Simulation summary

Compound, Space group, Theory, Remark, Top optical phonon [cm⁻¹]
RbScSe₂, P3̄m1, DFT-PBEsol, without LO-TO splitting, 276